First-principles data

Y4SbO4I in C2/m, (310) surface; DFT-r2SCAN; surface energy σ: 0.71 J/m²
Cu3BeTe4 in I-42m, (116) surface; r2SCAN+rVV10 (remark: perhaps lowered by a distortion); surface energy σ: 0.56 J/m²
CO2-III in #64; optB86b-vdW; heat of formation: -1.37 eV atom⁻¹
GeI2 in #227; DFT-r2SCAN; magnetic moment: 0.00 μ_B/atom
Sc(IO3)(SeO4) in P3; DFT-r2SCAN; magnetic moment: 0.00 μ_B/atom
Bi2MgO8Sn in #44; r2SCAN+rVV10; bulk modulus K: 156 GPa
Ni(OH)F in R3m; r2SCAN+U+rVV10; calculated energy band gap: 4.01 eV
ordered K0.5Li0.5O in #12; DFT-r2SCAN; crystallographic density Dx: 2.54 g cm⁻³; cohesive energy: 3.40 eV atom⁻¹